- Pt5NiAu4 (P4/mmm): EAM (force field) (remark: doubtful: it relaxed to a cell whose proportions differ from the given one's by over 8%) B0 218 GPa
- Ni7Mo (Fm-3m): GGA-PBEsol B0 239 GPa
- Y4STe5 (C2/m): MACE-MPA-0 (machine-learned potential) B0 30 GPa
- Ni2MnZr2 (Immm): MACE-MPA-0 (machine-learned potential) B0 134 GPa
- AlFeMn14 (Amm2): SevenNet-0 (machine-learned potential) B0 229 GPa
- Al3InN3Sb (Cm): HSE B0 51 GPa
- Sr2AuBiO6 (C2/m): GGA-PBEsol B0 101 GPa
- GaNiPdSc (P63mc): PET-OMat-S (machine-learned potential) B0 117 GPa